DFT results

SbPO5 (P4/nmm) by DFT (r2SCAN) (remark: doubtful) => hole mass (harmonic mean over directions) 2.204 m_e
Ti2PtN (R-3m) by DFT (r2SCAN) (remark: without LO-TO splitting) => top optical phonon 600 cm-1